{"compound": "YbNi₂B₂C", "space_group": "I4/mmm", "system": "iron at the nickel position, doped with 10% iron", "method": "PBEsol", "remark": "doubtful: the average over energy may be far from the value at the Fermi level itself, and can even change the other way", "electronic density of states near the Fermi level (within about 0.4 eV) [states/eV per atom]": 1.767}
{"compound": "AgInHfS₄", "space_group": "Imma", "system": "lead at the indium position, 1 in every 4 substituted", "method": "r2SCAN", "calculated largest energy gap near the Fermi level [eV]": 1.010, "calculated highest occupied to lowest unoccupied eigenvalue gap [eV]": 0.000}
{"compound": "Hg4Ag5", "space_group": "I4/mmm", "method": "MACE-MPA-0 (machine-learned potential)", "formation enthalpy [eV per atom]": 0.05}
{"compound": "SrAu₂In (10-10)", "space_group": "P6₃/mmc", "system": "slab thickness = 8.3 Å", "method": "HSE06", "electronic density of states near the Fermi level (within about 0.2 eV) [states/eV per atom]": 0.546}